Calculated properties

Calculations on NbAlO4 [P2/c] with r2SCAN yield a density ρ of 5.078 g/cm3, an avg. NN distance rNN of 1.890 Å, an a-axis lattice constant of 4.540 Å, a lattice parameter b of 5.447 Å, a c of 4.866 Å and a β (conventional cell) of 91.90 degrees.
With HSE06, we obtain for Li2CrF4 [C2/m] a density ρ of 2.930 g/cm3, an avg. NN distance rNN of 1.987 Å, an a-axis lattice constant of 6.112 Å, a lattice parameter b of 8.160 Å, a c of 3.261 Å and a β (conventional cell) of 98.55 degrees.
Calculations on Sn8TeO7 [Cm] with r2SCAN+rVV10 yield a density ρ of 5.482 g/cm3, an avg. NN distance rNN of 2.167 Å, an a-axis lattice constant of 9.823 Å, a lattice parameter b of 6.763 Å, a c of 11.18 Å and a β (conventional cell) of 104.0 degrees.
Calculations on anatase-type ZrO2 [I41/amd] with PBEsol yield a density ρ of 4.796 g/cm3, an avg. NN distance rNN of 2.067 Å, an a-axis lattice constant of 4.001 Å, a c of 10.66 Å and a shortest Zr–X distance (X any atom) of 2.067 Å. Experiment gives ZrO2 (phase not stated) a density of 5.7 g/cm³ (298 K).